magnesium tetrafluoroborate (P1, #1) was studied in r2SCAN, of the electrons alone, at long wavelengths, where its birefringence equals 0.009 and its refractive index equals 1.371.

Within r2SCAN, of the electrons alone, at long wavelengths, Bi2YO3Cl3 (P2_1/m, #11) is found to have a birefringence of 0.216 and a refractive index of 2.197.